DFT results

tetragonal SrPbHfTiO6 [I-4] | WC (remark: doubtful: it includes the strain energy of another functional's geometry) | energy of mixing ΔE_mix (reference states: Sr2HfTiO6 and Pb2HfTiO6, both in space group I4/m): -0.837 meV/atom